Computed values

At the DFT-r2SCAN level, Nb substituting for W (next to 3 Se and 3 Te) in TaW3Se6Te2 (P-6m2) (1 in 9) shows a density of states within about 0.4 eV of the Fermi level of 0.334 states/eV per atom.
According to AM05, a neutral arsenic vacancy in HfNi2As2 (P-3m1) (30-atom cell) has a density of states within about 0.4 eV of the Fermi level of 0.648 states/eV per atom.
According to DFT-HSE06, Fe3InPb2 (Cmmm) has a density of states within about 0.4 eV of the Fermi level of 0.369 states/eV per atom, a spin polarisation near the Fermi level of -18.83 % and a largest spin moment on one atom of 3.096 μB.
At the r2SCAN+SOC level, PdAu2Zn2 (R-3m) shows a density of states within about 0.4 eV of the Fermi level of 0.233 states/eV per atom.
According to DFT-PBEsol, a neutral Rh-on-Mg antisite in MgTiRh4Zn2 (P4/mmm) (32-atom cell) has a density of states within about 0.4 eV of the Fermi level of 0.534 states/eV per atom.
At the DFT-PBEsol level, La substituting for Y in YAl6 (P4/nbm) (1 in 4) shows a density of states within about 0.4 eV of the Fermi level of 0.293 states/eV per atom.
At the vdW-DF2 level, a neutral gallium vacancy (11-fold site) in ScIr2Ga4 (R-3m) (49-atom cell) shows a density of states within about 0.4 eV of the Fermi level of 0.481 states/eV per atom.
According to HSEsol, Hf3Nb6Al5Hg (Amm2) (middle pair) has a density of states within about 0.4 eV of the Fermi level of 0.515 states/eV per atom.
At the DFT-r2SCAN level, cobalt-site aluminum in Zr2CoNi (P21/m) (12.5% Al) shows a density of states within about 0.4 eV of the Fermi level of 0.737 states/eV per atom.
At the MS0 level, a neutral carbon vacancy (next to 6 Hf) in Hf5ZrC3N3 (Amm2) (24-atom cell) shows a density of states within about 0.4 eV of the Fermi level of 0.253 states/eV per atom.
At the DFT-r2SCAN level, BaGa3Al4 (P4/mmm) shows a density of states within about 0.4 eV of the Fermi level of 0.209 states/eV per atom.
At the DFT-HSE06 level, Sr substituting for Y in CaYIr4 (F-43m) (1 in 4) shows a density of states within about 0.4 eV of the Fermi level of 0.574 states/eV per atom.